Computed values

HSE06 hybrid DFT gives missing O atom with 2 F atoms added, near the boundary of monoclinic HfO₂(001) on amorphous SiO₂ (d_int = 2.0 Å (in a-SiO₂, from interface #1)) (remark: one site in one model; a nearby site is lower; a lower state of another sort isn't counted; not checked against measurements) a binding energy (positive if bound) relative to 2 separate atoms of interstitial F 4.7 Å into the amorphous SiO2 (Fermi level at the CBM of monoclinic HfO2) of 1.79 eV.